Computed values

Ag(001)/AlN(10−10) (wurtzite structure) was studied in r2SCAN+rVV10, where its metal–substrate distance equals 2.24 Å.
Within r2SCAN+rVV10, Bi2Ru2O7(111) (Fd-3m) deposited on Ag3PS4(010) (Pmn21) is found to have a shortest distance across the interface of 2.24 Å and an interface dipole potential of -0.91 eV.